First-principles data

According to rev-vdW-DF2, the dissociation of adsorbed NO into adsorbed N and O on Si-terminated tetragonal WSi<sub>2</sub>(112) (remark: not checked against measurements; the surface itself rearranges) has a ΔE of reaction with adsorbates at infinite separation of -2.63 eV.

At the DFT-r2SCAN level, W (Im-3m) (under uniaxial compression along [111], all other stress components relaxed) (remark: past the first instability in r2SCAN) shows a W–W distance for the most elongated neighbor pair under 30% compressive strain of 2.984 angstrom.

At the HSE06 on r²SCAN+rVV10 geometries level, P21/c monoclinic Hf<sub>0.5</sub>Zr<sub>0.5</sub>O<sub>2</sub> with 6.25% Al and 3.12% Ce cation-site substitution and 1.56% compensating O-site vacancies (fully relaxed, single Zr<sub>15</sub>Hf<sub>14</sub>Al<sub>2</sub>CeO<sub>63</sub> SQS) (remark: not checked against measurements) shows an E<sub>HOMO</sub> − E<sub>HOMO</sub>(polar Pca2_1 phase), anion-aligned of -0.03 eV and a conduction band minimum relative to that of the polar Pca21 phase (aligned at the anions) of 0.40 eV.

According to LAK on r²SCAN geometries, an O atom (neighbours Zn at 1.90 Å (which has 3 O), Zn at 1.93 Å (4 O), Zn at 2.01 Å (4 O), In at 2.16 Å (6 O); 3.43 Å from the defect) at an O vacancy (charge +1; the missing O was bonded to 1 In and 3 Zn; nearest metals Zn at 2.0 Å, Zn at 2.2 Å, In at 2.4 Å, Zn at 2.8 Å and Zn at 3.4 Å) in amorphous indium zinc oxide with an atomic In:Zn ratio of 1:3 (remark: not checked against measurements; a learned potential made the glass; it may ionize in a larger cell; this form is never the stable one in HSE06) has an isotropic ¹⁷O hyperfine constant a<sub>iso</sub> of -47.3 MHz, a ¹⁷O hyperfine tensor eigenvalue closest to zero of -38.0 MHz, a ¹⁷O hyperfine principal value (intermediate in magnitude) of -38.3 MHz and an oxygen-17 principal hyperfine parameter A of largest magnitude of -65.7 MHz.

At the DFT-PBEsol level, the band of the bend of SiH bonded to three Si (2 modes per cell) at the reacting site after the step Si2H6(g) → Si2H5* + H* (at the two atoms of one dimer (bare Si and bare Si)) on otherwise H-covered Si(001)-2×1 (2.4 nm² cell) (remark: not checked against measurements; the product may have lower forms) shows an infrared band strength per cell for out-of-plane polarisation of 0.3 km/mol.

According to DFT-r2SCAN, an In atom (bonded to 5 O; 4.00 Å from the defect) at an O vacancy holding two H (charge 0; as two H on metals; the missing O was bonded to 1 In and 2 Ga; nearest metals Ga at 2.0 Å, Ga at 2.0 Å, In at 2.4 Å, Zn at 2.9 Å and Zn at 3.0 Å) in amorphous InGaZnO4 (remark: such values missed their lab check, which had only other elements; a learned potential made the glass; the sign means little, as η is near 1) has a ¹¹⁵In NMR quadrupolar coupling parameter C_Q of -182 MHz and an asymmetry η<sub>Q</sub> of the quadrupole coupling tensor of 0.95.

At the ωB97M(2)//PBE0-D3(BJ) level, the gas-phase reaction Ge(OtBu)4 + HF → GeF(OtBu)3 + tBuOH (remark: not checked against measurements) shows a ΔH<sub>rxn</sub> at 298 K of -19.3 kJ mol⁻¹.

According to DFT-r2SCAN, Ti-alloyed polar Pca2₁ ZrO<sub>2</sub> with Ti on 6.25% of cation sites (on a (001) polar-phase template at 0% epitaxial strain, in its own energetically favored orientation, one Zr<sub>30</sub>Ti<sub>2</sub>O<sub>64</sub> quasirandom configuration) (remark: not checked against measurements) has a min(a<sub>pc</sub>, b<sub>pc</sub>, c<sub>pc</sub>) of 5.053 angstrom, a b<sub>pc</sub> (a<sub>pc</sub> ≤ b<sub>pc</sub> ≤ c<sub>pc</sub>) of 5.085 angstrom and a largest pseudocubic lattice parameter of 5.288 angstrom.

At the rev-vdW-DF2 level, the band of the symmetric Si-H stretch of SiH2 bonded to Ge and Si (one mode per cell) at the reacting site after the step Si2H6(g) → Si2H5* + H* (at neighbouring atoms of two dimers in one row (bare Ge and bare Ge)) on Ge(001)-2×1 surface without adsorbates (cell area 2.6 nm²) (remark: the product may have lower forms) shows a wave number (harmonic) of 2110 cm⁻¹.

According to TASK on r²SCAN geometries, β-Ga2O3 (C2/m) with Nb on 8.33% of the Ga sites (3.2×10²¹ cm⁻³) (periodic array of neutral dopants, site beside 6 O, at the undoped r2SCAN lattice, site symmetry m, no spin-orbit coupling) (remark: the same calculation in HSE06 missed its lab check; dopant states pin the Fermi level, so the carrier count is an estimate) has an electron optical effective mass along a from the rigid bands of the pristine host at equal carrier density of 0.338 mₑ, a Drude optical mass parallel to b for the undoped host bands rigidly filled with the same number of conduction electrons of 0.328 mₑ and an optical mass m*<sub>opt</sub> normal to the ab plane (undoped host, rigid bands, same electron concentration) of 0.320 mₑ.

At the rev-vdW-DF2 level, SiH<sub>4</sub>_ads on ruthenium (10-11) (remark: some starts fell apart, so it may be short-lived) shows a shortest Si-Ru distance (adsorbate Si, surface Ru) of 2.41 angstrom, a shortest H-Ru distance (adsorbate H, surface Ru) of 1.68 angstrom and a longest Si-H bond length in the adsorbate of 1.90 angstrom.

At the HSE06//r²SCAN+rVV10 level, the reaction 1/2 H2(g) → H(surface) on initially unpassivated, dimerized diamond (100) in the symmetric (2×1) structure, after adsorbing 19.8 hydrogen atoms per nm² (1.01 nm² surface cell) (remark: r2SCAN+rVV10 missed its lab check on metals; a rebuilt layer, which a real surface needn't reach; r2SCAN+rVV10's magnetism here may be an artefact) shows an avg. reaction energy, zero to current coverage of -1.60 eV and an average reaction energy from 15.8 per nm² to this coverage of 0.16 eV.

According to r²SCAN+rVV10, magnesium-doped wurtzite ZnO (4.17% of cation sites) (fully relaxed, single Zn<sub>46</sub>Mg<sub>2</sub>O<sub>48</sub> SQS) (remark: this method missed its lab check) has an ε<sub>∞</sub> perpendicular to c of 4.27 and an ε<sub>∞</sub>,∥ of 4.34.

According to r²SCAN with HSE06 band edges, a Pb dopant on a Zr site in hafnium zirconium oxide (HfZrO<sub>4</sub>) (P-1) (chemically ordered alloy) (remark: a further charge may be stable) has an upper limit of the stable charge-state range of 0.00 e and a lowest thermodynamically stable charge state of -2 e.

According to HSE06 (partly with r²SCAN force constants) + T-matrix and Boltzmann transport, an O dopant on an As site in indium arsenide (InAs) ([defect] = 1×10²⁰ cm⁻³, q = +1, ignoring scattering from mobile carriers) (remark: the same calculation in r2SCAN missed its lab check on dopants that give free carriers; the defect's scattering is probably a little low) has a κ<sub>L</sub> (300 K, boundary MFP 20 nm) of 2.59 W m⁻¹ K⁻¹, a κ<sub>L</sub> (300 K, boundary MFP 100 nm) of 4.51 W m⁻¹ K⁻¹ and a κ<sub>L</sub> (300 K, boundary MFP 1000 nm) of 6.65 W m⁻¹ K⁻¹.

At the r²SCAN+rVV10 level, wurtzite GaN co-doped with Zn (16.7% of cation sites) and Ge (16.7% of cation sites) (fully relaxed, single Ga<sub>32</sub>Zn<sub>8</sub>Ge<sub>8</sub>N<sub>48</sub> SQS) shows a cell volume normalized per cation site of 22.70 Å³, a c/a axial ratio of 1.630 and an average internal cell parameter u, in units of c of 0.3762.

At the r²SCAN-D4//ωB97X-D3(BJ) level, gaseous SbCl2(NCO) (name: dichloro(isocyanato)antimony) (remark: not checked against measurements) shows a vertical ionization energy of 10.47 eV, an adiabatic ionization energy of 10.01 eV, an electron affinity (vertical) of 0.54 eV, an electron affinity (adiabatic) of 2.01 eV and an anion VDE of 3.48 eV.

At the DFT (LDA) level, calcium and hafnium co-doped zinc blende GaN, 16.7 at.% Ca and 16.7 at.% Hf on the cation sublattice (fully relaxed, single Ga<sub>32</sub>Ca<sub>8</sub>Hf<sub>8</sub>N<sub>48</sub> SQS) (remark: the same calculation in HSE06 missed its lab check) shows a calculated E<sub>gap</sub> (counting any defect levels) of 1.53 eV.

According to r²SCAN on HSE06 geometries, the P-F pair (P<sub>Si</sub>–F<sub>O</sub>) in α-quartz SiO<sub>2</sub> (P3<sub>2</sub>21) (charge -1, spin 1/2, about C1 symmetry, nucleus: O with 1 Si at 1.61 Å and 1 P at 1.62 Å, 1.62 Å from the atom with the most spin) (remark: this charge is never the stable one) has a quadrupolar coupling constant χ of oxygen-17 of -7.15 MHz and an integrated spin magnetization in the atom's Voronoi volume of 0.027 electrons.

At the TASK level, O vacancy near the amorphous Al<sub>2</sub>O<sub>3</sub>/amorphous InGa<sub>3</sub>Zn<sub>2</sub>O<sub>8</sub> interface (distance to interface 2 = 3.1 Å, in a-Al<sub>2</sub>O<sub>3</sub>, Al coordination number 3) (remark: one site in one model; a lower structure may be missing; the same calculation in HSE06 missed its lab check) shows an effective Hubbard correlation energy U of the defect at charge +1 of -0.43 eV.

At the rev-vdW-DF2 level, HN(CH3)2 adsorbed on Si-terminated tetragonal MoSi2(112) precovered with 14.5 Si per nm² (1.24 nm² cell) (remark: this method missed its lab check on clean surfaces; the surface itself rearranges; the layer rearranges into a higher form than its reference, and a lower one may exist; the layer is metastable) shows a chemisorption or physisorption energy (negative if bound) of -1.39 eV and a shift in adsorption energy vs. the clean surface (positive if weaker) of 0.02 eV.

At the LAK on r²SCAN geometries level, a Ga atom (with a share of the trapped electrons; neighbours O at 1.85, 1.88 and 1.91 Å; nearest metal Ga at 2.48 Å; 3.45 Å from the defect) at interstitial H (charge -1; as a hydroxyl; nearest metals Ga at 2.6 Å, Zn at 2.7 Å, Ga at 3.1 Å, Ga at 3.2 Å and Ga at 3.3 Å) in amorphous gallium zinc oxide with an atomic Ga:Zn ratio of 5:1 (remark: such values missed their lab check; a learned potential made the glass; metals trap two of the electrons, and in HSE06 such forms are almost never as stable as charge +1; includes a lasting rearrangement of the glass) shows a quadrupole interaction constant C_Q of the ⁷¹Ga nucleus of -19.6 MHz and an asymmetry η<sub>Q</sub> of the quadrupole coupling tensor of 0.52.

At the transition-state theory on RPBE with PBEsol's prefactor level, a lone rhodium adatom at a B step on Rh(111) whose edge has germanium in every second site (remark: the same calculation in r2SCAN+rVV10 missed its lab check on barriers; the adatom is metastable, as it's lower once it enters or rearranges the surface; the added element's arrangement is assumed; the prefactor is assumed, and may be tenfold off; only a scale, as the barrier is under 3 kT) shows an interlayer mass-transport rate per path, exchange mechanism, downward, at 100 °C of 1.5e+11 s⁻¹, an interlayer mass-transport rate per path, exchange mechanism, downward, at 250 °C of 3.3e+11 s⁻¹ and an interlayer mass-transport rate per path, exchange mechanism, downward, at 400 °C of 4.9e+11 s⁻¹.

At the RPBE on r²SCAN geometries level, Ni_Mo at the unstable stacking fault along the 1/2[11-1] slip path on (112) in Mo (Im-3m) (remark: not checked against measurements) shows a ΔE<sub>seg</sub> (site adjacent to the fault plane, nearest position, negative = segregation favored) of -0.828 eV.